{"formula": "missing O atom near the interface of amorphous ZrO2 with amorphous Al2O3", "case": "1.8 Å into the amorphous ZrO2 from interface 1, total charge 0, reaction: the O vacancy + H2 → 2 H on its cations", "xc": "RPBE", "remark": "one path at one site in one model; not checked against measurements", "energy change from the isolated neutral site and gaseous H2 to the final state [eV]": -0.28}